Simulation summary

| Crystal | System | Functional | Remark | Result |
|---|---|---|---|---|
| amorphous In-Ga-Zn oxide (In:Ga:Zn = 2:1:3) | O atom (neighbours In at 2.11 Å (which has 5 O), In at 2.17 Å (6 O), In at 2.17 Å (6 O), In at 2.22 Å (6 O)), defect-free, quenched sample 7, 1 eV broadening, energy scale calibrated to ZnO's measured peak | r2SCAN with half a core hole | not checked against measurements; a learned potential made the glass | O K-edge absorption cross section at the 1st of 2 peaks 0.99 Mb; cross section at the 2nd of 2 maxima in the O K-edge NEXAFS 1.33 Mb |
| amorphous multicomponent oxide with In, Ga and Zn cations in a mole ratio of 3:2:1 | O atom (neighbours Ga at 1.88 Å (which has 4 O), Zn at 1.97 Å (4 O), In at 2.05 Å (5 O); 2.72 Å from the defect) at an O vacancy (charge 0; the missing O was bonded to 1 In and 2 Ga; nearest metals Ga at 1.5 Å, In at 1.9 Å, Ga at 2.2 Å, Ga at 3.4 Å and Ga at 3.5 Å), 1 eV line broadening, absolute energy scale set by the measured peak of ZnO | r2SCAN with a full core hole | not checked against measurements; a learned potential made the glass | O K-edge absorption cross section at the 1st of 2 peaks 1.10 Mb; cross section at the 2nd of 2 maxima in the O K-edge NEXAFS 0.51 Mb |
| a-In-Ga-O (cation ratio In:Ga = 2:1) | mean spectrum of 64 random O atoms, pristine structure, 1 eV smearing, energy scale set by matching the ZnO peak to experiment | r2SCAN with half a core hole | not checked against measurements; a learned potential made the glass | O K-edge absorption cross section at the 1st of 2 peaks 0.92 Mb; cross section at the 2nd of 2 maxima in the O K-edge NEXAFS 0.90 Mb |
| a-Ga-Zn-O (cation ratio Ga:Zn = 1:5) | mean spectrum of 8 random O atoms, pristine, quenched model 7, 1 eV broadening, energies calibrated against the measured ZnO peak | LAK with a full core hole on r2SCAN geometries | not checked against measurements; a learned potential made the glass | O K-edge absorption cross section at the 1st of 2 peaks 0.84 Mb; cross section at the 2nd of 2 maxima in the O K-edge NEXAFS 0.88 Mb |
| amorphous multicomponent oxide with In, Ga and Zn cations in a mole ratio of 2:3:1 | O atom (neighbours Ga at 1.81 Å (which has 4 O), Zn at 1.90 Å (4 O), Zn at 2.00 Å (3 O); 3.02 Å from the defect) at an O vacancy (charge 0; the missing O was bonded to 2 In, 1 Ga and 1 Zn; nearest metals Zn at 1.4 Å, In at 1.8 Å, In at 2.3 Å, Ga at 2.7 Å and Ga at 3.8 Å), 1 eV line broadening, absolute energy scale set by the measured peak of ZnO | LAK with a full core hole on r2SCAN geometries | not checked against measurements; a learned potential made the glass | O K-edge absorption cross section at the 1st of 3 peaks 1.23 Mb; cross section at the 2nd of 3 maxima in the O K-edge NEXAFS 0.43 Mb; σ_abs at the 3rd of 3 O K-edge peaks 0.45 Mb |
| a-In-Zn-O (cation ratio In:Zn = 1:2) | O atom (neighbours Zn at 1.97 Å (which has 4 O), Zn at 2.00 Å (4 O), In at 2.12 Å (6 O), Zn at 2.19 Å (5 O)), pristine, quenched model 3, 1 eV broadening, energies calibrated against the measured ZnO peak | LAK with a full core hole on r2SCAN geometries | not checked against measurements; a learned potential made the glass | O K-edge absorption cross section at the 1st of 4 peaks 0.88 Mb; cross section at the 2nd of 4 maxima in the O K-edge NEXAFS 0.66 Mb; σ_abs at the 3rd of 4 O K-edge peaks 0.87 Mb; photoabsorption cross-section σ at O K-edge peak 4 of 4 0.40 Mb |
| low-density non-crystalline InGaZnO4 (mass density 5.53 g/cm³) | O atom (neighbours Ga at 1.80 Å (which has 4 O), Zn at 1.88 Å (4 O), Zn at 1.95 Å (5 O)), pristine, quenched model 5, 1 eV broadening, energies calibrated against the measured ZnO peak | LAK with a full core hole on r2SCAN geometries | not checked against measurements; a learned potential made the glass | O K-edge absorption cross section at the 1st of 3 peaks 1.16 Mb; cross section at the 2nd of 3 maxima in the O K-edge NEXAFS 0.73 Mb; σ_abs at the 3rd of 3 O K-edge peaks 0.45 Mb |
| a-Ga-Zn-O (cation ratio Ga:Zn = 2:1) | O atom (neighbours Ga at 1.83 Å (which has 4 O), Ga at 1.93 Å (4 O), Ga at 2.11 Å (5 O); 1.51 Å from the defect) at an O vacancy (charge +2; the missing O was bonded to 3 Ga; nearest metals Ga at 1.9 Å, Ga at 1.9 Å, Ga at 2.1 Å, Ga at 3.2 Å and Zn at 3.5 Å), 1 eV line broadening, absolute energy scale set by the measured peak of ZnO | LAK with a full core hole on r2SCAN geometries | not checked against measurements; a learned potential made the glass; includes a lasting rearrangement of the glass | O K-edge absorption cross section at the 1st of 2 peaks 1.58 Mb; cross section at the 2nd of 2 maxima in the O K-edge NEXAFS 0.66 Mb |
| a-In-Zn-O (cation ratio In:Zn = 1:5) | O atom (neighbours Zn at 1.93 Å (which has 3 O), Zn at 1.94 Å (4 O), Zn at 2.01 Å (4 O), Zn at 2.13 Å (4 O); 1.95 Å from the defect) at an O vacancy (charge +2; the missing O was bonded to 4 Zn; nearest metals Zn at 2.1 Å, Zn at 2.4 Å, Zn at 2.5 Å, Zn at 3.1 Å and Zn at 3.2 Å), 1 eV line broadening, absolute energy scale set by the measured peak of ZnO | LAK with a full core hole on r2SCAN geometries | not checked against measurements; a learned potential made the glass; includes a lasting rearrangement of the glass | O K-edge absorption cross section at the 1st of 2 peaks 1.14 Mb; cross section at the 2nd of 2 maxima in the O K-edge NEXAFS 0.59 Mb |
| amorphous multicomponent oxide with In, Ga and Zn cations in a mole ratio of 1:2:1 | O atom (of a hydroxyl; neighbours Ga at 1.89 Å (which has 5 O), Zn at 2.00 Å (4 O); H at 0.976 Å; 0.98 Å from the defect) at interstitial H (charge +1; as a hydroxyl; nearest metals Ga at 2.4 Å, Zn at 2.6 Å, Ga at 2.7 Å, Ga at 3.3 Å and In at 3.4 Å), 1 eV line broadening, absolute energy scale set by the measured peak of ZnO | LAK with a full core hole on r2SCAN geometries | not checked against measurements; a learned potential made the glass | O K-edge peak absorption cross section (single peak) 1.70 Mb |
| amorphous Ga-Zn oxide (Ga:Zn = 5:1) | O atom (of a hydroxyl; neighbours Ga at 2.08 Å (which has 5 O), Ga at 2.10 Å (5 O), Ga at 2.14 Å (5 O); H at 0.970 Å; 0.97 Å from the defect) at interstitial H (charge +1; as a hydroxyl; nearest metals Ga at 2.5 Å, Ga at 2.5 Å, Zn at 2.5 Å, Zn at 2.5 Å and Ga at 2.6 Å), 1 eV broadening, energy scale calibrated to ZnO's measured peak | r2SCAN with half a core hole | not checked against measurements; a learned potential made the glass; includes a lasting rearrangement of the glass | O K-edge absorption cross section at the 1st of 3 peaks 1.38 Mb; cross section at the 2nd of 3 maxima in the O K-edge NEXAFS 0.94 Mb; σ_abs at the 3rd of 3 O K-edge peaks 0.65 Mb |
| amorphous In-Ga oxide (In:Ga = 1:5) | O atom (neighbours Ga at 1.85 Å (which has 4 O), Ga at 1.89 Å (4 O), Ga at 1.89 Å (4 O)), defect-free, quenched sample 4, 1 eV broadening, energy scale calibrated to ZnO's measured peak | r2SCAN with a full core hole | not checked against measurements; a learned potential made the glass | O K-edge absorption cross section at the 1st of 3 peaks 1.50 Mb; cross section at the 2nd of 3 maxima in the O K-edge NEXAFS 0.87 Mb; σ_abs at the 3rd of 3 O K-edge peaks 0.45 Mb |
| amorphous In-Zn oxide (In:Zn = 5:1) | O atom (neighbours In at 2.14 Å (which has 6 O), In at 2.21 Å (5 O), In at 2.27 Å (5 O), In at 2.36 Å (5 O); 1.92 Å from the defect) at an O vacancy (charge +2; the missing O was bonded to 2 In and 1 Zn; nearest metals In at 1.9 Å, Zn at 2.0 Å, In at 2.2 Å, In at 3.0 Å and In at 3.2 Å), 1 eV broadening, energy scale calibrated to ZnO's measured peak | LAK with a full core hole on r2SCAN geometries | not checked against measurements; a learned potential made the glass; the structure isn't a minimum in HSE06 | O K-edge absorption cross section at the 1st of 2 peaks 1.43 Mb; cross section at the 2nd of 2 maxima in the O K-edge NEXAFS 0.65 Mb |
| amorphous In-Zn oxide (In:Zn = 1:1) | O atom (neighbours Zn at 1.98 Å (which has 4 O), Zn at 2.00 Å (4 O), In at 2.10 Å (4 O), In at 2.39 Å (6 O)), defect-free, quenched sample 6, 1 eV broadening, energy scale calibrated to ZnO's measured peak | LAK with a full core hole on r2SCAN geometries | not checked against measurements; a learned potential made the glass | O K-edge absorption cross section at the 1st of 3 peaks 1.08 Mb; cross section at the 2nd of 3 maxima in the O K-edge NEXAFS 0.53 Mb; σ_abs at the 3rd of 3 O K-edge peaks 0.49 Mb |
| amorphous multicomponent oxide with In, Ga and Zn cations in a mole ratio of 4:1:1 | O atom (neighbours In at 2.15 Å (which has 6 O), In at 2.18 Å (6 O), Zn at 2.20 Å (5 O), In at 2.24 Å (6 O)), pristine, quenched model 6, 1 eV broadening, energies calibrated against the measured ZnO peak | r2SCAN with a full core hole | not checked against measurements; a learned potential made the glass | O K-edge absorption cross section at the 1st of 2 peaks 1.41 Mb; cross section at the 2nd of 2 maxima in the O K-edge NEXAFS 0.83 Mb |
| a-Ga-Zn-O (cation ratio Ga:Zn = 1:1) | O atom (neighbours Ga at 1.88 Å (which has 4 O), Ga at 1.94 Å (4 O), Zn at 2.11 Å (4 O), Zn at 2.12 Å (4 O)), pristine, quenched model 4, 1 eV broadening, energies calibrated against the measured ZnO peak | r2SCAN with half a core hole | not checked against measurements; a learned potential made the glass | O K-edge peak absorption cross section (single peak) 1.39 Mb |
| amorphous In-Ga oxide (In:Ga = 1:2) | O atom (neighbours Ga at 1.81 Å (which has 4 O), Ga at 1.83 Å (4 O), In at 2.21 Å (5 O)), defect-free, quenched sample 3, 1 eV broadening, energy scale calibrated to ZnO's measured peak | r2SCAN with a full core hole | not checked against measurements; a learned potential made the glass | O K-edge peak absorption cross section (single peak) 1.27 Mb |
| amorphous multicomponent oxide with In, Ga and Zn cations in a mole ratio of 5:1:3 | O atom (neighbours Zn at 1.92 Å (which has 4 O), In at 2.06 Å (5 O), In at 2.18 Å (5 O), In at 2.59 Å (4 O); 3.6 Å from the defect) at an O vacancy (charge 0; the missing O was bonded to 2 In, 1 Ga and 1 Zn; nearest metals In at 1.7 Å, In at 1.9 Å, Zn at 2.6 Å, Ga at 3.2 Å and Ga at 3.3 Å), 1 eV line broadening, absolute energy scale set by the measured peak of ZnO | r2SCAN with a full core hole | not checked against measurements; a learned potential made the glass | O K-edge absorption cross section at the 1st of 4 peaks 0.84 Mb; cross section at the 2nd of 4 maxima in the O K-edge NEXAFS 0.65 Mb; σ_abs at the 3rd of 4 O K-edge peaks 0.69 Mb; photoabsorption cross-section σ at O K-edge peak 4 of 4 0.37 Mb |
| a-Ga2O3 | O atom (of a hydroxyl; neighbours Ga at 1.89 Å (which has 4 O), Ga at 1.92 Å (4 O); H at 0.973 Å; 0.97 Å from the defect) at interstitial H (charge +1; as a hydroxyl; nearest metals Ga at 2.4 Å, Ga at 2.5 Å, Ga at 2.7 Å, Ga at 3.0 Å and Ga at 3.5 Å), 1 eV line broadening, absolute energy scale set by the measured peak of ZnO | r2SCAN with a full core hole | not checked against measurements; a learned potential made the glass; includes a lasting rearrangement of the glass | O K-edge absorption cross section at the 1st of 2 peaks 1.70 Mb; cross section at the 2nd of 2 maxima in the O K-edge NEXAFS 1.19 Mb |
| a-In-Ga-O (cation ratio In:Ga = 3:1) | O atom (neighbours In at 2.03 Å (which has 4 O), In at 2.11 Å (5 O), In at 2.13 Å (6 O); 3.08 Å from the defect) at an O vacancy (charge +2; the missing O was bonded to 2 In and 1 Ga; nearest metals Ga at 2.0 Å, In at 2.5 Å, In at 3.0 Å, In at 3.2 Å and Ga at 3.4 Å), 1 eV line broadening, absolute energy scale set by the measured peak of ZnO | LAK with a full core hole on r2SCAN geometries | not checked against measurements; a learned potential made the glass; includes a lasting rearrangement of the glass | O K-edge absorption cross section at the 1st of 4 peaks 0.70 Mb; cross section at the 2nd of 4 maxima in the O K-edge NEXAFS 0.78 Mb; σ_abs at the 3rd of 4 O K-edge peaks 0.76 Mb; photoabsorption cross-section σ at O K-edge peak 4 of 4 0.36 Mb |
| amorphous multicomponent oxide with In, Ga and Zn cations in a mole ratio of 1:3:6 | O atom (neighbours Zn at 1.84 Å (which has 4 O), Zn at 1.87 Å (5 O), Zn at 1.93 Å (5 O)), pristine, quenched model 8, 1 eV broadening, energies calibrated against the measured ZnO peak | r2SCAN with a full core hole | not checked against measurements; a learned potential made the glass | O K-edge absorption cross section at the 1st of 3 peaks 1.03 Mb; cross section at the 2nd of 3 maxima in the O K-edge NEXAFS 0.53 Mb; σ_abs at the 3rd of 3 O K-edge peaks 0.50 Mb |
| amorphous multicomponent oxide with In, Ga and Zn cations in a mole ratio of 1:4:1 | O atom (neighbours Ga at 1.84 Å (which has 4 O), Ga at 1.86 Å (4 O), Zn at 2.01 Å (4 O); 2.18 Å from the defect) at an O vacancy (charge +2; the missing O was bonded to 2 Ga and 1 Zn; nearest metals Ga at 2.0 Å, Ga at 2.3 Å, Ga at 2.6 Å, Zn at 2.7 Å and In at 3.4 Å), 1 eV line broadening, absolute energy scale set by the measured peak of ZnO | LAK with a full core hole on r2SCAN geometries | not checked against measurements; a learned potential made the glass; includes a lasting rearrangement of the glass | O K-edge absorption cross section at the 1st of 2 peaks 1.16 Mb; cross section at the 2nd of 2 maxima in the O K-edge NEXAFS 0.88 Mb |